Computed values

α-cristobalite SiO₂(101) surface with 4.9 single silanol groups/nm², reaction Zr-O-H* + TiCl4 → Zr-O-TiCl3* + HCl (next cycle's ligand exchange; following O-H* + ZrCl4 → O-ZrCl3* + HCl and then O-ZrCl3* + H2O → O-ZrCl2(OH)* + HCl and then O-ZrCl2(OH)* + H2O → O-ZrCl(OH)2* + HCl and then O-ZrCl(OH)2* + H2O → O-Zr(OH)3* + HCl; the grafted Zr is bonded to one O and one OH of the surface), 1.63 nm² cell | rev-vdW-DF2//r2SCAN+rVV10 (remark: not checked against measurements; other bonds change too) | reaction energy with reactants and products at infinite separation -0.16 eV | ΔE_rxn from separated reactants to products still adsorbed on the surface -0.42 eV | energy cost of releasing the product molecule from the surface into the gas phase 0.25 eV
amorphous In-Ga-Zn-O (In:Ga:Zn = 3:2:1), Ga atom (bonded to 4 O at 1.81 to 1.89 Å), defect-free, quenched sample 7 | LAK on r2SCAN geometries (remark: such values missed their lab check; a learned potential made the glass) | ⁷¹Ga quadrupolar coupling constant C_Q -18.8 MHz
gas-phase protolysis NbH3Cp2 + CH3OH → NbH3(CH3O)Cp + CpH | ωB97X-D3(BJ) | ΔSr(T = 298 K, P = 1 bar) 42.5 J/(mol K) | zero-point vibrational energy contribution to the heat of reaction -7.7 kJ mol⁻¹
Si(110), with one H on each top Si atom, then modified (added HCl: 0.8 per nm²), recoil ejection of Cl from the surface, kick along the outward normal to the Cl atom, which has 1 Cl-Si bond to the surface and lies 0.85 Å below the highest atom, 1.25 nm² cell at 0 K | DFT (r2SCAN) (remark: this method missed its lab check on differences between elements' cohesive energies) | vertical dissociation energy for removing a neutral chlorine atom at fixed geometry 4.13 eV
adsorbate-free wurtzite-type ZnO(101̄0), surface Zn atom (bonded to 3 O, and to C of the adsorbate; 0.2 Å above the adsorbate-free surface's top heavy atom) beside the adsorbed product of the step AlMe3 → AlMe2* + Me*, coverage 0.75 per nm² | HSE06 ΔSCF on r2SCAN+rVV10 geometries (remark: its lab check passed, but had no case like this; its calibration, in a metal, may not carry over; the product may have lower forms) | Zn 2p3/2 BE (vs. E_vac of the adsorbate-free surface, one-point calibration to experiment) 1025.96 eV
an extra Rh atom in amorphous MgAl2O4, charge -1, Fermi level at mid-gap, mean over cells' lowest sites | HSE06 on r2SCAN geometries (remark: not checked against measurements; a learned potential made the glass) | insertion energy relative to an isolated Rh atom -0.33 eV
protonolysis channel of the gas-phase HfF₄ + CH₃C(O)OH reaction leading to Hf(CH₃C(O)O)F₃ + HF | ωB97M-V//ωB97X-D3(BJ) | Eckart tunneling coefficient of the highest-lying transition state at 100 °C 1 | Eckart tunneling coefficient of the highest-lying transition state at 200 °C 1 | Eckart tunneling coefficient of the highest-lying transition state at 300 °C 1 | Eckart tunneling coefficient of the highest-lying transition state at 400 °C 1
clean (001) surface of monoclinic HfO₂, ordered monolayer of the carboxylic acid C7HF5O2 (R-COOH → RCOO* + H*, R = pentafluorophenyl, H* on a surface anion), 2.53 molecules per nm², 2 per cell | r2SCAN+rVV10 on rev-vdW-DF2 geometries (remark: this kind of calculation missed its lab check; such changes were mostly too negative; the surface may rebuild to a lower form; includes a rearrangement of the surface) | surface-dipole contribution to the work function change on coating (vacuum-level step, no band bending) -0.91 eV
Fe_In with added H near the a-HfO₂/a-In₂O₃ interface, 3.0 Å into the amorphous In2O3 from interface 1 | hybrid DFT (HSE06) (remark: one site in one model; not checked against measurements) | binding energy versus interstitial H 4.9 Å into amorphous In₂O₃, positive if bound, n-type limit with EF at the a-In₂O₃ CBM 0.27 eV
gaseous CoCp(C2Me2)(CO), name: (2-butyne)(carbonyl)(cyclopentadienyl)cobalt | ωB97X-D3(BJ) | shortest centre–ligand Co–C bond distance 1.747 Å | longest Co(center)–C(ligand) distance 2.105 Å | C-Co-C2Me2 angle 93 degrees | angle between the Co–C bond and the Co–Cp centroid vector 134 degrees | C2Me2-Co-Cp angle 133 degrees
N on O's site with added H near the interface of amorphous Al2O3 on β-Ga2O3(-201), 1.1 Å into the β-Ga2O3 from interface 1 | HISS (remark: one site in one model; shallow levels aren't counted; the passivant doesn't stay bonded at the defect; includes a wider rearrangement of the stack) | stable charge state at EF = VBM of β-Ga₂O₃ 2 e | ground-state charge q at the n-type limit (EF = CBM) of β-Ga₂O₃ 0.00 e
cubic indium oxide, boron substitutional on indium, C2-symmetric In site, charge +2, B relaxed off the site, no free-carrier scattering | r2SCAN + T-matrix and Boltzmann transport (remark: this method missed its lab check on dopants that give free carriers; the defect's scattering is probably a little low) | defect concentration for a 10% reduction in lattice thermal conductivity at 300 K 2.2e+19 cm⁻³ | defect concentration for a 50% reduction in lattice thermal conductivity at 300 K 4e+20 cm⁻³
B at the Σ5(001) twist GB in fcc Ir, 1.35 solute atoms per nm² | RPBE (remark: the same calculation in r2SCAN missed its lab check) | lowest segregation energy E_seg,min with respect to the most stable solute site in bulk Ir (negative if bound) -1.25 eV
amorphous indium zinc oxide with an atomic In:Zn ratio of 1:5, O atom (bonded to 3 In; 3.70 Å from the defect) at two interstitial H from a split H2 (charge 0; as one H on metal and a hydroxyl; the metals nearest to either H are Zn at 1.6 Å, Zn at 2.4 Å, Zn at 2.5 Å, In at 2.6 Å and In at 2.7 Å) | DFT (r2SCAN) (remark: not checked against measurements; a learned potential made the glass; includes a lasting rearrangement of the glass; with the core hole its sign may differ) | initial-state O 1s binding energy relative to the average for oxygen in the defect-free film 0.21 eV | initial-state O 1s core-level shift (CLS) from the same atom's binding energy in the pristine structure -0.11 eV
α-alumina, complex of a lanthanum substitutional on aluminum and a lanthanum substitutional on aluminum, charge -1, spin 1/2, about C1 symmetry, nucleus: Al with 6 O at 1.79 to 2.08 Å, 2.98 Å from the atom with the most spin | hybrid DFT (HSE06) | aluminum-27 nuclear quadrupole coupling eQV_zz/h 6.03 MHz | asymmetry parameter η 0.79 | Voronoi spin population of the atom 0.038 electrons | integrated s spin density inside the atomic PAW sphere 0.002 electrons | p-projected spin magnetization within the atom's PAW sphere 0.005 electrons | d-projected spin magnetization within the atom's PAW sphere 0.005 electrons
anatase (titanium dioxide), complex of a magnesium substitutional on titanium and a fluorine substitutional on oxygen, charge 0, spin 1/2, about C2v symmetry, nucleus: Ti with 6 O at 1.84 to 2.07 Å, 2.07 Å from the atom with the most spin, mean of 2 alike | r2SCAN on HSE06 geometries (remark: this charge is never the stable one) | ⁴⁷Ti QCC 15.9 MHz | Voronoi spin population of the atom -0.025 electrons